DFT results

[HSE06] La₆InGe₂ (P6̄2m): density of states within about 0.4 eV of the Fermi level = 0.821 states/eV per atom
[rev-vdW-DF2] Y₄BiAs₂Se (P2/m), Ta_{Y} (next to 3 As, 2 Bi and 1 Se), substitution level 1/16: density of states within about 0.4 eV of the Fermi level = 0.317 states/eV per atom